omega-tungsten diboride, dilute solid solution of copper / r²SCAN (remark: it replaces W) / E_sol at the solubility limit 1.16 eV / solute-induced volume change -0.6 Å³ per solute atom
triclinic In₄Sn₃O₁₂ in P1, #1, Al substitutional on Sn, 1a site at (0.4, 0.69, 0.86) / r2SCAN with HSE06 band edges / ZPL energy for electron capture by the 0 charge state 1.36 eV / lattice relaxation energy for electron capture by the 0 charge state 0.99 eV / mean phonon energy of the q → q − 1 electron-capture transition with q = 0 53 meV / lower bound on the HR factor for electron capture at charge 0 18.7 / classical electron capture barrier for charge state 0 0.04 eV